With r²SCAN, we obtain for a Ga atom (bonded to 5 O; to 4 O without the defect; 3.14 Å from the defect) at an O vacancy (charge +2; the missing O was bonded to 2 In and 2 Zn; nearest metals Zn at 2.0 Å, In at 2.2 Å, In at 2.5 Å, Zn at 2.6 Å and Ga at 3.1 Å) in amorphous InGaZnO₄ (a-InGaZnO₄) (remark: not checked against measurements; a learned potential made the glass; includes a lasting rearrangement of the glass; without the cell's charged background, about 0.2 eV higher per unit of positive charge; with the core hole its sign may differ) a Ga 1s XPS binding energy shift (initial-state approximation) referenced to the mean of all Ga sites in the defect-free film of 0.41 eV and an initial-state Ga 1s core-level binding energy shift relative to the same atom in the defect-free structure of 0.10 eV.